## Ca2AgBiTe4 (space group No. 10)
r²SCAN results
density: 5.968 g/cm³
mean distance to the nearest neighbour: 3.136 Å
lattice constant a: 7.717 Å
lattice constant b: 4.481 Å
lattice constant c: 7.748 Å
β of the conventional cell: 109.5 °

## HfPdCdAl (space group No. 216)
r²SCAN results
density: 10.00 g/cm³
mean distance to the nearest neighbour: 2.839 Å
lattice constant a: 6.556 Å
mean distance from the Cd site to its 8 nearest neighbours: 2.839 Å

## Mg2CdZnS4 (space group No. 1)
HSE results
density: 3.258 g/cm³
mean distance to the nearest neighbour: 2.410 Å
lattice constant a: 6.930 Å
lattice constant b: 6.934 Å
lattice constant c: 13.23 Å

## HfTiFe3P2 (space group No. 160)
HSE results
density: 8.775 g/cm³
mean distance to the nearest neighbour: 2.372 Å
lattice constant a: 3.915 Å
lattice constant c: 19.49 Å
mean distance from the P site to its first shell of neighbours: 2.516 Å

## K2Hf2O5 (space group No. 12)
r²SCAN results
density: 5.298 g/cm³
mean distance to the nearest neighbour: 2.091 Å
lattice constant a: 12.25 Å
lattice constant b: 3.923 Å
lattice constant c: 6.791 Å
β of the conventional cell: 98.26 °

## Sr2NiSeO6 (space group I4/m)
r²SCAN results
remark: not the ground state
density: 5.902 g/cm³
mean distance to the nearest neighbour: 1.993 Å
lattice constant a: 5.423 Å
lattice constant c: 7.825 Å
mean distance from the Se site to its 6 nearest neighbours: 1.816 Å

## CeYCu4In2 (space group P4/mmm)
GGA-PBEsol results
density: 8.263 g/cm³
mean distance to the nearest neighbour: 2.853 Å
lattice constant a: 4.663 Å
lattice constant c: 6.588 Å
mean distance from the Cu site to its 14 nearest neighbours: 3.044 Å

## Cd7S2Se2Te3 (space group No. 166)
r²SCAN results
density: 6.757 g/cm³
mean distance to the nearest neighbour: 2.869 Å
lattice constant a: 4.093 Å
lattice constant c: 70.74 Å
mean distance from the Cd site to its 6 nearest neighbours: 2.904 Å

## Ag4Sn2BiSb (space group No. 22)
GGA-PBEsol results
density: 8.899 g/cm³
mean distance to the nearest neighbour: 2.815 Å
lattice constant a: 8.063 Å
lattice constant b: 8.115 Å
mean distance from the Ag site to its 6 nearest neighbours: 2.857 Å

## MgLa3Ru (space group No. 221), +1% biaxial strain parallel to (001)
r²SCAN results
density: 5.256 g/cm³
mean distance to the nearest neighbour: 2.998 Å
shortest distance from Mg to its first shell of neighbours: 3.916 Å
longest distance from Mg to its first shell of neighbours: 3.949 Å
strain normal to the (001) plane: -0.704 %

## TaAg3 (space group No. 129)
r²SCAN results
density: 12.04 g/cm³
mean distance to the nearest neighbour: 2.836 Å
lattice constant a: 2.836 Å
lattice constant c: 17.31 Å
mean distance from the Ta site to its 12 nearest neighbours: 2.939 Å

## Sr2SeI2 (space group No. 164)
r²SCAN+D3(BJ) results
density: 4.342 g/cm³
mean distance to the nearest neighbour: 3.201 Å
lattice constant a: 4.563 Å
lattice constant c: 10.77 Å
mean distance from the Se site to its 6 nearest neighbours: 3.169 Å

## Ca4Mn3Zn (space group Pmm2)
r²SCAN results
density: 2.926 g/cm³
mean distance to the nearest neighbour: 2.951 Å
lattice constant a: 4.073 Å
lattice constant b: 4.601 Å
lattice constant c: 11.83 Å
mean distance from the Mn site to its 2 nearest neighbours: 2.727 Å

## RhAu4 (space group No. 71)
r²SCAN results
density: 17.69 g/cm³
mean distance to the nearest neighbour: 2.818 Å
lattice constant a: 2.840 Å
lattice constant b: 4.079 Å
lattice constant c: 14.43 Å
mean distance from the Rh site to its 12 nearest neighbours: 2.849 Å

## Ta3NiO8 (space group No. 8)
r²SCAN results
density: 7.771 g/cm³
mean distance to the nearest neighbour: 1.921 Å
lattice constant a: 12.27 Å
lattice constant b: 3.973 Å
lattice constant c: 6.670 Å
β of the conventional cell: 106.5 °

## Tl2GeClBr5 (space group No. 107)
HSE results
density: 5.403 g/cm³
mean distance to the nearest neighbour: 2.694 Å
lattice constant a: 7.413 Å
lattice constant c: 10.25 Å
mean distance from the Tl site to its 12 nearest neighbours: 3.682 Å

## Mo4GeC2P (space group No. 187)
r²SCAN results
density: 8.141 g/cm³
mean distance to the nearest neighbour: 2.253 Å
lattice constant a: 3.184 Å
lattice constant c: 11.88 Å
mean distance from the Ge site to its 6 nearest neighbours: 2.736 Å

## Au4SnGeSb2 (space group No. 74), Imma-ordered, unlike-pair fraction 46%
r²SCAN results
density: 11.46 g/cm³
mean distance to the nearest neighbour: 2.758 Å
lattice constant a: 7.865 Å
lattice constant b: 8.041 Å
lattice constant c: 11.21 Å

## ZrMoW (space group Imma)
r²SCAN results
density: 11.14 g/cm³
mean distance to the nearest neighbour: 2.843 Å
lattice constant a: 5.367 Å
lattice constant b: 5.407 Å
lattice constant c: 7.620 Å
mean distance from the Mo site to its 6 nearest neighbours: 2.690 Å

## Ti2Nb2CrN5 (space group No. 166), R-3m-ordered, unlike-pair fraction 14%
GGA-PBEsol results
density: 6.982 g/cm³
mean distance to the nearest neighbour: 2.108 Å
lattice constant a: 3.009 Å
lattice constant c: 73.44 Å

## MgMn6Se5Te2 (space group No. 160)
r²SCAN results
density: 4.285 g/cm³
mean distance to the nearest neighbour: 2.601 Å
lattice constant a: 4.287 Å
lattice constant c: 73.32 Å
mean distance from the Mn site to its 4 nearest neighbours: 2.616 Å

## C20H13Br2As (space group No. 2)
HSE06+D3 results
density: 1.863 g/cm³
mean distance to the nearest neighbour: 1.208 Å
lattice constant a: 9.526 Å
lattice constant b: 10.10 Å
lattice constant c: 10.68 Å
mean distance from the As site to its 3 nearest neighbours: 1.952 Å

## NbVPt14 (space group No. 2)
r²SCAN results
density: 19.62 g/cm³
mean distance to the nearest neighbour: 2.721 Å
lattice constant a: 4.835 Å
lattice constant b: 7.323 Å
lattice constant c: 7.379 Å
mean distance from the V site to its 12 nearest neighbours: 2.743 Å

## Mo3TaSe8 (space group No. 164)
r²SCAN+rVV10 results
density: 7.266 g/cm³
mean distance to the nearest neighbour: 2.559 Å
lattice constant a: 3.368 Å
lattice constant c: 25.60 Å
mean distance from the Mo site to its 6 nearest neighbours: 2.554 Å

## cubic mercuric telluride (space group No. 216)
GGA-PBEsol results
density: 7.901 g/cm³
mean distance to the nearest neighbour: 2.819 Å
lattice constant a: 6.510 Å
shortest distance from Hg to another atom: 2.819 Å
measured: density 8.17 g/cm³, a = 6.429 Å (sphalerite, 298 K)

## Pb3Zn2Te5 (space group R-3m)
r²SCAN results
density: 7.696 g/cm³
mean distance to the nearest neighbour: 3.076 Å
lattice constant a: 4.359 Å
lattice constant c: 54.69 Å
mean distance from the Zn site to its 6 nearest neighbours: 2.954 Å

## Cs2RbCoO6 (space group No. 225)
r²SCAN results
density: 4.397 g/cm³
lattice constant a: 9.145 Å

## K2PdCu2Cl8 (space group No. 12)
GGA-PBEsol results
density: 3.179 g/cm³
mean distance to the nearest neighbour: 2.346 Å
lattice constant a: 10.73 Å
lattice constant b: 7.036 Å
lattice constant c: 8.515 Å
β of the conventional cell: 104.6 °

## SnIn2Se2Te2 (space group No. 119)
r²SCAN results
density: 6.173 g/cm³
mean distance to the nearest neighbour: 2.787 Å
lattice constant a: 6.094 Å
lattice constant c: 11.03 Å
mean distance from the In site to its 6 nearest neighbours: 2.960 Å

## Mg2ZrAu (space group No. 139)
r²SCAN results
density: 7.000 g/cm³
mean distance to the nearest neighbour: 2.930 Å
lattice constant a: 4.978 Å
lattice constant c: 12.89 Å
mean distance from the Au site to its 8 nearest neighbours: 2.909 Å

## C22H15F2O6P (space group No. 1)
rVV10 results
density: 1.478 g/cm³
mean distance to the nearest neighbour: 1.184 Å
lattice constant a: 7.717 Å
lattice constant b: 7.942 Å
lattice constant c: 9.353 Å
mean distance from the F site to its first shell of neighbours: 1.395 Å

## Ti2RhNiAg2Al2 (space group P4mm)
r²SCAN results
density: 7.251 g/cm³
mean distance to the nearest neighbour: 2.586 Å